First-principles data

Formula  Symmetry  Functional  m_h* (harmonic average over directions) [m_0]
monoclinic Sb2PAsS6  Cm, No. 8  PBE  0.755